{"formula": "PtCu3Zn4", "sg": "Pmma", "case": "Al substituting for Zn (site 2 of 2), 1 in 16", "xc": "r2SCAN+SOC", "density of states N(E) averaged over approximately EF ± 0.4 eV [states/eV per atom]": 0.282}
{"formula": "TaNb2", "sg": "Cmmm", "case": "(010) surface, 13.9 Å film", "xc": "PET-MAD-S 1.6 (machine-learned potential)", "surface energy γ [J/m^2]": 2.36}
{"formula": "ScTe (scandium monotelluride)", "sg": "P4/nmm", "xc": "PBEsol", "density of states N(E) averaged over approximately EF ± 0.4 eV [states/eV per atom]": 0.675}
{"formula": "ScHfPtPd", "sg": "F-43m", "case": "neutral Sc vacancy, 32-atom simulation cell", "xc": "r2SCAN-L", "density of states N(E) averaged over approximately EF ± 0.4 eV [states/eV per atom]": 0.709}
{"formula": "Sc₃SeS₂(100) surface", "sg": "Immm", "case": "film thickness 5.5 Å", "xc": "PBEsol", "surface energy γ [J/m^2]": 1.06}
{"formula": "TiFe2Co5", "sg": "I4/mmm", "xc": "EAM (force field)", "average volume per atom [Å³/atom]": 11.9}
{"formula": "La₂Ni₂GeAs", "sg": "P-6m2", "case": "In substitutional on Ge, substituted fraction x = 1/4", "xc": "r²SCAN", "energy of substitution [eV]": 1.44}
{"formula": "Ag₄Al₅(100) surface", "sg": "P-1", "case": "film thickness 4.0 Å", "xc": "HSE06", "work function [eV]": 4.22}